| Compound | Method | Remark | Result |
|---|---|---|---|
| two-layer LaHBr₂ | r2SCAN+rVV10 | this method failed a lab check: normal stiffness | layer-breathing force constant per unit area (K_z) 37.8 GPa/nm |
| Na(110)/TiB₂(101̄2) interface, fit 3 | r2SCAN+rVV10 | - | work of interfacial separation 1.59 J/m2; minimum distance across the interface d_min 2.53 Å; interfacial contact potential -2.19 eV |
| Pm-3m LiTl(110) on Pm-3m ZrIr3(110) | r2SCAN+rVV10 | - | work of interfacial separation 3.04 J/m2; minimum distance across the interface d_min 2.49 Å; interfacial contact potential -1.11 eV |
| monolayer WSSe (Se side down) on TiS2 | r2SCAN+rVV10 | - | unrelaxed work of separation W_sep 0.297 J/m2; monolayer–substrate separation 3.38 Å; work function Φ of the contact 5.94 eV; ΔE_vac on adding the sheet 0.0202 eV |
| TlBr(110)/CeO₂(110), fit 2 | r2SCAN+rVV10 with HSE06 band edges | - | valence band offset (film relative to the substrate) 1.63 eV; conduction band offset (film relative to the substrate) 0.00297 eV |
| BaCu₂S₂(100)/CaTiO₃(100) | r2SCAN+rVV10 with HSE06 band edges | - | valence band offset (film relative to the substrate) 2.97 eV; conduction band offset (film relative to the substrate) 1.08 eV |
| P-3m1 Cs2PtC2(10-10) on F-43m InSb(110) | r2SCAN+rVV10 with HSE06 band edges | - | valence band offset (film relative to the substrate) 0.659 eV; conduction band offset (film relative to the substrate) 2.08 eV |
| TaC(100) on a 6H SiC(101̄0) substrate | r2SCAN+rVV10 with HSE06 band edges | this method failed a lab check: a barrier's change between two metals on one substrate | Schottky barrier height for electrons 1.59 eV; Schottky barrier height for holes 1.32 eV |
| AlₓGa₁₋ₓN (x = 0.6875)/AlₓGa₁₋ₓN (x = 0.875) heterostructure, (0001) orientation, at the in-plane lattice constant of Al₀.₆₈₇₅Ga₀.₃₁₂₅N | HSE06 + spin-orbit coupling | - | conduction band offset (second layer relative to the first layer) 0.308 eV; calculated E_g(first layer) 4.75 eV; calculated E_g(second layer) 5.16 eV |
| I4/mmm Y2BiO2(101) on Imm2 SrSi6N8(010) | r2SCAN+rVV10 | this method failed a lab check: work of separation | work of interfacial separation 1.49 J/m2 |
| WS₂(0001)/hexagonal CdSe(101̄0) interface | r2SCAN+rVV10 | - | work of interfacial separation 0.255 J/m2; minimum distance across the interface d_min 3.28 Å; interface dipole Δ -0.252 eV |
| WSi₂(001) on a Ca₃AsN(001) substrate, fit 4 | r2SCAN+rVV10 with HSE06 band edges | this method failed a lab check: a barrier's change between two metals on one substrate | Schottky barrier height for electrons 1.16 eV; Schottky barrier height for holes 0.472 eV |